Simulation summary

| formula | case | theory | remark | Hf 4f7/2 relative binding energy (substrate line set to zero) [eV] |
|---|---|---|---|---|
| pristine (001) facet of m-HfO2 | surface Hf atom (bonded to 6 O, and to F of the adsorbate; 1.1 Å below the adsorbate-free surface's top heavy atom) beside intact adsorbed SiF4, adsorption density 0.95 nm⁻² | HSE06 ΔSCF on r²SCAN+rVV10 geometries | its lab check passed, but had no case like this; the surface is metastable, as it has a lower form; at best metastable, as a reacted form is lower; a bond of the surface opens; less sure for a transition metal in a compound | 0.29 |